ωB97M-V//r2SCAN+rVV10 gives Hf(NEt2)4 adsorbed on amorphous HfO2 with 6.7 OH per nm² (coverage 0.42 per nm², reacted: HfC16H41N4 (with H from the surface, on O)) (remark: not checked against measurements; one small patch, and a learned potential made the glass; other products may be lower) an energy of reactive adsorption from the gas phase, negative for exothermic adsorption of -2.28 eV.
PW6B95-D3(BJ)//ωB97X-D3(BJ) predicts that the gas-phase ligand exchange via proton transfer WCl5 + HN(CH3)2 → W(N(CH3)2)Cl4 + HCl (remark: the same calculation in ωB97M-V missed its lab check on activation energies; strong spin-orbit coupling is left out) has an enthalpy of the doublet transition state relative to the separated reactants at 298 K of 15.1 kJ mol⁻¹.
ωB97M(2)//PBE0-D3(BJ) gives the gas-phase reaction SbH3 + H2O → SbH2(OH) + H2 (remark: not checked against measurements) a ΔH_rxn at 298 K of 17.1 kJ mol⁻¹.
r2SCAN+rVV10 predicts that wurtzite-structure AlN containing 16.7 at.% magnesium and 16.7 at.% titanium relative to total cations ((0001) epitaxial film, +2% biaxial strain, alloy modeled by one Al32Mg8Ti8N48 SQS) (remark: this method missed its lab check) has a basal-plane high-frequency permittivity ε∞,11, 3 ∥ c of 5.01 and a high-frequency dielectric constant parallel to the c axis of 5.34.